formula  symmetry  method  total magnetic moment per atom [μ_B/atom]
Ru4ZnGeSi3  Cmcm  r²SCAN  0.00
Li3BiZn2O6  C2/m  r2SCAN+rVV10  0.00
Mg3Sc2N4  P-3m1  r²SCAN  0.00
BiNbO4  P2/c  r²SCAN  0.00